Relaxed structures from a DFT study of interstitial N near the interface of SiO2 on Si3N4

They can include metastable forms and reference structures, such as a clean host or a free molecule. Learned potentials proposed many of the starting structures, and made any amorphous part.

A periodic cell (H22N163O150Si194, net moment 1 μB), relaxed in HSE06:
529
Lattice="11.3 11.3 0 -11.3 11.3 0 0.0291 0.0511 25.4063" pbc="T T T"
O 6.301 10.141 0.133
O -5 10.15 0.137
Si -4.436 8.629 0.235
Si 6.868 8.623 0.245
N 1.791 6.475 0.349
Si -8.084 9.736 0.305
Si 3.216 9.727 0.301
O -0.808 10.592 0.325
O 10.494 10.592 0.327
N 1.787 17.776 0.339
O -2.286 5.897 0.357
N -0.583 7.872 0.433
O -2.298 17.204 0.376
N -0.582 19.174 0.433
Si -1.664 2.261 0.699
Si -1.671 13.557 0.694
O 4.989 5.924 0.806
N -7.109 8.372 0.805
N 4.192 8.369 0.813
O 5 17.223 0.78
N 1.676 9.268 0.871
O -0.22 14.253 0.937
N 1.677 20.575 0.873
O -0.215 2.957 0.952
Si 1.154 2.033 1.067
N 3.779 11.147 1.072
N -7.522 11.15 1.09
Si 1.151 13.33 1.063
Si -5.178 16.104 1.098
Si 6.133 16.101 1.072
N -2.998 3.103 1.295
Si 3.479 3.84 1.336
Si -5.791 10.916 1.283
Si 5.51 10.914 1.274
N -2.999 14.403 1.299
Si 3.481 15.137 1.315
Si -1.29 6.618 1.407
Si -1.291 17.926 1.415
N -5.032 12.343 1.624
N 6.274 12.34 1.608
O -8.744 13.851 1.687
O 2.553 13.854 1.677
N -6.213 14.819 1.737
N 5.092 14.818 1.709
N -4.675 7.967 1.82
N 6.627 7.969 1.833
N -2.039 12.178 1.829
N 9.267 12.181 1.83
Si -0.683 11.135 1.882
Si 10.622 11.136 1.884
N -0.095 5.516 2.007
Si 1.524 6.142 1.972
N -0.098 16.818 2.007
Si 1.523 17.441 1.961
Si -3.525 12.904 2.08
Si 7.777 12.903 2.075
N 0.679 0.889 2.217
N 0.673 12.19 2.214
N 2.714 4.973 2.343
N 2.715 16.27 2.321
N -4.189 5.286 2.422
Si -6.269 8.422 2.366
Si 5.032 8.424 2.376
N -4.191 16.59 2.441
Si 1.301 9.198 2.566
Si 1.305 20.504 2.569
Si -5.781 13.46 2.729
Si 5.519 13.461 2.704
Si -3.267 3.899 2.805
N -0.32 9.776 2.847
N -6.094 10.059 2.797
N 5.201 10.066 2.792
Si -3.266 15.201 2.807
Si -3.908 6.926 2.943
N -2.153 7.11 2.891
H -1.031 9.059 2.936
Si -7.542 11.025 2.885
Si 3.749 11.026 2.863
N -2.151 18.42 2.902
H -1.026 20.362 2.94
N -0.316 21.08 2.854
Si -3.905 18.232 2.96
N 1.473 7.551 3.08
N 1.471 18.853 3.064
N 7.071 13.849 3.409
N -4.224 13.852 3.416
Si -0.321 4.623 3.458
H 3.616 6.909 3.48
N -8.917 10.19 3.512
N 2.378 10.193 3.494
Si -0.324 15.931 3.461
H 3.621 18.191 3.46
N -6.99 12.568 3.637
N 4.295 12.576 3.593
N 0.874 3.43 3.744
N -1.809 3.852 3.74
N -6.901 7.494 3.677
N 4.405 7.498 3.694
N 0.868 14.731 3.733
N -1.814 15.162 3.744
Si 0.709 1.699 3.828
Si 0.7 13 3.822
Si 2.375 15.542 3.828
Si 2.378 4.245 3.852
H -1.566 1.887 4.101
H -1.575 13.197 4.104
N -0.835 1.287 4.446
N -0.844 12.59 4.44
Si -1.652 6.718 4.527
Si -1.648 18.03 4.538
N -0.145 6.001 4.644
N -4.481 7.379 4.567
N 6.823 7.394 4.584
N -0.141 17.309 4.645
N 2.411 5.671 4.735
Si 1.339 6.922 4.726
N 2.413 16.976 4.698
Si 1.343 18.228 4.708
N -9.339 12.449 4.9
N 1.954 12.442 4.887
N 3.432 3.531 4.992
N 3.42 14.825 4.979
N -2.87 5.553 5.107
Si -6.063 7.212 5.144
Si -9.409 10.726 5.097
Si 1.887 10.717 5.083
Si -7.775 13.167 5.105
Si 3.521 13.158 5.063
N -2.868 16.871 5.116
Si 5.242 7.214 5.164
H 7.444 13.741 5.202
H -3.889 13.77 5.202
Si -2.265 4.024 5.459
Si -2.28 15.335 5.458
N 0.315 10.409 5.652
N 0.326 21.726 5.676
N -2.048 7.78 5.835
Si -1.027 11.61 5.765
Si 10.282 11.622 5.784
Si -3.524 6.848 5.909
Si 3.297 16.298 5.932
Si -3.518 18.164 5.928
N -2.037 19.091 5.851
Si 3.31 4.992 5.961
N 4.868 5.672 6.023
N -3.246 14.024 5.961
N 8.092 13.995 5.957
N 4.856 16.973 6.002
N 1.853 7.696 6.216
N 3.079 10.13 6.204
N -8.229 10.157 6.239
N 1.861 19.016 6.186
N -2.389 10.682 6.264
N 8.924 10.691 6.283
H -0.47 5.026 6.388
H 5.59 10.633 6.381
H -5.749 10.676 6.424
H -0.466 16.318 6.371
N -6.237 8.283 6.537
N 5.063 8.275 6.564
N 4.229 12.795 6.595
N -1.139 4.321 6.671
N -7.123 12.843 6.684
N -1.138 15.615 6.654
Si -7.944 8.534 6.779
Si 3.351 8.521 6.794
Si -2.02 9.084 6.882
Si 4.314 11.101 6.911
Si -2.005 20.395 6.898
Si -7.019 11.142 6.972
N -0.57 0.865 7.321
N -0.584 12.144 7.306
N 2.249 16.495 7.319
N 2.288 5.169 7.374
N -4.309 6.561 7.383
Si 0.332 10.626 7.357
Si -5.51 16.585 7.438
Si 5.784 16.577 7.409
N -4.299 17.868 7.404
Si 0.355 21.957 7.38
Si 7.48 13.79 7.543
Si -3.838 13.798 7.55
N 6.072 14.851 7.596
Si 1.834 6.79 7.744
N -3.611 9.169 7.731
N 7.696 9.173 7.749
Si -3.321 10.903 7.744
N -5.241 14.855 7.655
Si 1.823 18.114 7.715
Si -4.976 8.146 7.834
Si 7.99 10.906 7.757
Si 6.326 8.149 7.863
N -0.557 9.274 7.94
N -4.507 12.177 7.912
N 6.8 12.169 7.896
Si 4.684 13.836 7.966
N -0.546 20.609 7.956
N -9.67 11.522 8.148
N 1.617 11.483 8.097
Si -6.624 13.855 8.089
Si -1.058 15.097 8.24
N 0.584 3.168 8.284
Si -1.051 3.803 8.259
N 3.167 7.693 8.325
N 0.565 14.451 8.263
N 3.166 18.998 8.305
Si 0.527 1.504 8.422
Si 0.53 12.782 8.393
N -2.377 2.721 8.526
N -2.382 14.021 8.506
Si 1.961 4.071 8.637
N 4.219 10.822 8.645
Si 1.941 15.373 8.552
N -7.083 10.854 8.698
N 3.219 14.34 8.672
N 4.89 16.842 8.829
N 4.912 5.563 8.861
N 0.579 6.945 8.933
N -8.033 14.392 8.885
N 0.573 18.278 8.907
N -2.429 11.173 9.186
N 8.855 11.186 9.215
Si -5.634 11.681 9.234
Si 5.652 11.672 9.197
Si 0.23 8.597 9.29
Si 0.245 19.924 9.294
Si -6.992 7.033 9.414
Si 4.303 7.037 9.448
N -5.676 8.162 9.448
Si 2.586 10.928 9.372
Si -8.702 10.98 9.432
N 5.615 8.179 9.479
N -1.078 4.864 9.605
Si -1.891 12.766 9.577
Si 9.406 12.773 9.616
N 5.058 13.169 9.59
N -1.076 16.172 9.574
H -6.007 16.31 9.62
H 5.269 16.284 9.585
N -6.202 13.167 9.708
N 1.688 9.526 9.844
N 1.703 20.854 9.861
N -0.209 1.27 9.984
N -0.213 12.563 9.958
H -1.919 16.16 10.127
N 1.731 16.179 10.076
H -1.907 4.807 10.177
N 1.723 4.847 10.167
Si 0.254 5.745 10.206
Si 3.488 13.533 10.192
Si 0.256 17.059 10.159
N -4.826 10.665 10.299
N 6.433 10.704 10.33
Si -7.731 13.605 10.418
N 2.384 12.253 10.568
Si -3.239 11.195 10.683
Si 8.03 11.208 10.707
N -8.883 12.299 10.671
Si -5.415 9.151 10.835
N -0.391 8.687 10.888
Si 5.855 9.18 10.862
N -0.376 19.982 10.89
N 3.872 6.523 11.042
N -2.837 12.888 10.987
N 8.458 12.893 11.028
N 3.894 17.825 11.015
H -2.48 18.341 11.037
H -2.495 7.045 11.055
Si 0.665 12.159 11.35
Si 2.93 16.385 11.274
Si 0.67 0.856 11.378
Si 2.943 5.04 11.354
N 3.536 14.754 11.408
Si 1.182 9.217 11.453
Si 1.194 20.505 11.46
N -7.624 14.785 11.712
N -0.12 6.26 11.839
Si -1.316 7.545 11.772
N -0.096 17.544 11.811
Si -1.296 18.828 11.761
O -4.228 8.758 11.91
O 7.033 8.796 11.943
N -6.805 9.185 11.912
N 4.482 9.223 11.955
N -2.569 10.771 12.233
N 8.704 10.752 12.245
Si -7.509 7.653 12.315
Si 3.777 7.671 12.327
N -10.327 10.668 12.274
N 0.975 10.689 12.261
N 2.045 8.029 12.404
N 2.061 19.302 12.39
Si 9.125 12.447 12.521
Si -2.181 12.486 12.495
N 3.96 14.045 12.463
N -0.477 1.578 12.611
N -0.471 12.927 12.604
O 2.269 16.687 12.736
O 2.247 5.428 12.782
Si 1.164 6.623 12.931
O -5.698 16.043 12.926
Si 1.187 17.891 12.915
Si -3.833 9.943 12.998
Si 7.429 9.97 13.04
N -5.183 11.068 13.035
O 5.572 16.002 13.061
N 6.111 11.16 13.16
N -1.668 8.175 13.325
Si -6.661 10.25 13.316
Si -6.762 14.834 13.255
N -1.642 19.426 13.321
Si 4.64 10.291 13.379
H -1.092 8.984 13.53
O -8.02 11.113 13.527
H -1.09 20.25 13.531
O 3.26 11.104 13.591
O -5.863 13.546 13.58
O -3.226 12.947 13.677
N -6.617 7.075 13.753
N 4.671 7.064 13.75
Si -9.581 10.732 13.8
Si 1.693 10.745 13.806
O 8.174 12.877 13.776
Si 4.719 14.791 13.804
O -3.82 18.016 13.83
Si -5.266 5.991 13.931
O -3.82 6.766 13.873
Si -5.28 17.265 13.897
Si -4.76 12.454 13.952
Si 0.156 1.877 14.149
O 1.246 3.058 14.178
Si 6.669 12.425 14.215
Si 0.168 13.219 14.153
O 1.275 14.39 14.276
O 5.744 13.705 14.375
O 0.829 6.875 14.507
Si -2.865 7.946 14.524
O 0.882 18.144 14.499
Si -2.864 19.186 14.487
O 3.628 3.726 14.629
N -3.704 9.447 14.649
N 7.586 9.368 14.649
O -10.358 11.845 14.638
O 0.926 11.873 14.629
O 1.442 9.426 14.677
O 1.519 20.701 14.663
N 4.884 9.544 14.938
N -6.424 9.558 14.9
O 3.657 15.127 15.012
O -0.969 2.212 15.235
Si 4.513 7.918 15.242
O -0.989 13.507 15.232
O -5.062 5.209 15.349
Si -6.764 7.934 15.251
O -5.079 16.472 15.307
Si 2.268 3.28 15.427
Si 1.508 8.021 15.45
Si 1.546 19.3 15.448
O -4.88 11.841 15.465
Si -4.986 10.203 15.627
Si 2.236 14.587 15.586
Si 6.348 10.071 15.71
O 6.627 11.675 15.655
O 3.034 7.647 15.8
O 3.069 18.936 15.828
O -2.199 18.99 15.943
O -2.184 7.733 15.969
O 5.605 7.377 16.335
O 2.397 13.139 16.341
O -8.874 13.169 16.265
O 1.538 4.362 16.446
O -5.665 7.416 16.354
O 1.466 15.633 16.589
Si -4.993 17.253 16.713
Si -1.02 1.996 16.828
O -0.809 5.759 16.85
Si -4.969 5.991 16.753
Si -1.057 13.265 16.823
O 0.817 8.207 16.889
O -0.86 17.04 16.876
O 0.829 19.513 16.87
O -5.115 9.97 17.236
O -2.552 12.807 17.152
O 8.779 12.881 17.166
O 0.096 0.934 17.285
Si -1.997 6.773 17.255
O 6.152 9.824 17.318
O 0.069 12.225 17.308
Si -2.04 18.068 17.255
Si 0.237 4.661 17.414
O -3.484 6.115 17.387
Si 1.671 12.149 17.442
Si -9.599 12.172 17.382
O -3.524 17.404 17.378
O -9.327 10.548 17.484
O 1.967 10.534 17.509
Si 0.137 15.935 17.493
O -0.657 3.345 17.6
O -0.764 14.616 17.63
O -5.863 16.381 17.714
O 5.462 16.415 17.75
Si 1.219 9.21 18.112
Si 1.216 20.526 18.093
O -6.613 14.063 18.396
O 4.645 14.079 18.391
Si -3.323 13.074 18.538
Si 7.97 13.062 18.539
Si 5.847 10.719 18.642
Si -5.452 10.757 18.617
O -4.021 14.536 18.561
O 7.241 14.508 18.592
O -1.624 7.492 18.671
O -0.198 9.67 18.749
O 6.872 11.933 18.669
O -4.463 11.995 18.725
O -9.027 12.835 18.747
Si -5.496 15.188 18.724
Si 5.777 15.188 18.738
O -1.668 18.814 18.657
O -0.211 20.974 18.721
O -6.912 11.435 18.761
O 4.406 11.444 18.776
O 2.251 12.797 18.812
O 0.641 5.117 18.897
O 0.506 16.411 18.971
Si -7.464 12.91 19.147
O 2.1 8.361 19.198
Si 3.827 12.909 19.161
O 2.083 19.674 19.195
Si -1.329 20.14 19.546
Si -1.317 8.825 19.558
O -2.253 12.797 19.709
O 9.035 12.787 19.713
O -2.733 9.559 19.776
O 8.559 9.575 19.795
O -5.255 9.818 19.927
O 6.031 9.833 19.991
O 3.854 6.551 20.22
O -5.536 15.924 20.155
O 5.728 15.908 20.176
O 3.836 17.859 20.221
Si 0.763 4.96 20.499
Si 2.52 7.45 20.489
Si 2.505 18.764 20.49
Si 0.727 16.271 20.556
O 1.861 3.794 20.723
O -7.371 13.373 20.69
O 3.934 13.398 20.696
O 1.836 15.107 20.735
Si -3.924 9.829 20.855
Si 7.379 9.835 20.89
O 1.336 6.42 20.95
O 1.326 17.734 20.966
O -0.692 20.043 21.049
Si 4.862 5.597 21.077
O -0.698 8.73 21.065
Si 4.837 16.901 21.085
Si -2.33 12.28 21.238
Si 8.972 12.285 21.247
O -0.628 4.532 21.273
O -0.649 15.849 21.352
Si 3.15 3.223 21.513
O -3.629 11.311 21.491
O 7.675 11.32 21.522
Si 3.132 14.534 21.518
O -1.059 11.351 21.599
O 10.244 11.358 21.603
O 2.884 8.448 21.722
O 2.88 19.764 21.719
O -2.325 2.403 22.031
O 4.024 4.516 21.952
O -5.502 6.518 21.979
O 5.812 6.517 21.98
O -4.032 8.699 22.008
O 7.288 8.697 22.037
O -2.337 13.69 22.04
O 3.99 15.834 21.969
Si -0.461 9.951 22.137
Si -0.46 21.255 22.134
Si -1.246 3.548 22.449
O -10.184 10.264 22.364
O 1.117 10.252 22.362
Si -1.268 14.832 22.491
O -8.63 13.759 22.827
O 2.653 13.752 22.821
Si -4.49 7.394 22.873
Si 6.819 7.385 22.887
O -0.006 2.684 22.995
Si -9.113 9.212 22.963
Si 2.186 9.198 22.961
O -0.024 13.964 23.022
O -3.208 6.485 23.278
O -3.206 17.765 23.291
O -1.169 9.466 23.501
O -1.168 20.765 23.498
Si 1.412 2.941 23.683
O -1.964 4.332 23.675
O 1.456 4.619 23.749
Si 1.402 14.232 23.688
O -1.99 15.596 23.726
O 1.444 15.912 23.75
O 1.272 8.141 23.79
O 1.273 19.455 23.792
O 3.676 6.54 24.015
O 3.668 17.848 24.006
O -8.084 9.836 24.061
O 3.217 9.82 24.057
Si -2.961 5.36 24.429
N -5.193 7.787 24.386
N 6.114 7.772 24.4
Si -2.974 16.651 24.457
Si 2.538 5.504 24.588
Si 2.532 16.805 24.576
H -1.753 1.833 24.731
H -1.771 13.117 24.733
O 1.5 1.893 24.915
O 1.505 13.181 24.915
O -4.371 4.763 25.012
O -4.388 16.065 25.037
Si -6.599 7.168 25.129
Si 4.704 7.162 25.142
Si -1.345 9.272 25.089
Si -1.344 20.573 25.087
O 3.349 4.238 25.195
O 3.35 15.539 25.175
Si 1.071 7.991 25.381
O -2.863 8.886 25.351
O 8.44 8.885 25.354
Si 1.072 19.298 25.382
